substitutional Si on the C site near the SiO$_2$/4H-SiC(1$\bar{1}$00) interface (site in the amorphous SiO$_2$ film, 0.2 Å off interface 1, bonds to 1 oxygen and 3 silicon) was studied in HSE06 (remark: one site in one model; this method missed its lab check), where its vertical transition level for charge +1 to 0 above the VBM of 4H-SiC equals 1.04 eV, its lattice relaxation energy following the vertical +1 → 0 transition equals 0.54 eV, its vertical transition level for charge 0 to +1 above the VBM of 4H-SiC equals 0.08 eV, its lattice relaxation energy following the vertical 0 → +1 transition equals 0.43 eV and its configuration coordinate displacement ΔQ for the +1/0 transition equals 1.2 amu^½ Å.